RPBE on rescaled r2SCAN geometries run on TiSi2 (Cmcm, orthorhombic), V_Si–O complex, most stable of the nonequivalent Si vacancy sites, O with 1 Si and 2 Ti neighbors (remark: not checked against measurements) finished: interstitial O–vacancy binding energy without zero-point correction (positive = attractive) = 1.21 eV, O–vacancy binding energy (relative to interstitial O, positive for attraction, with r2SCAN ZPE correction) = 1.23 eV
DFT-r2SCAN run on amorphous In-Ga-Zn-O (In:Ga:Zn = 4:1:1), In atom (bonded to 6 O; 2.79 Å from the defect) at interstitial H (charge -1; as a hydroxyl; nearest metals In at 2.6 Å, In at 2.6 Å, Zn at 2.7 Å, In at 2.8 Å and In at 2.8 Å) (remark: such values missed their lab check, which had only other elements; a learned potential made the glass; metals trap two of the electrons, and in HSE06 such forms are almost never as stable as charge +1) finished: ¹¹⁵In nuclear quadrupole coupling constant (C_Q) = -111 MHz, quadrupolar asymmetry = 0.80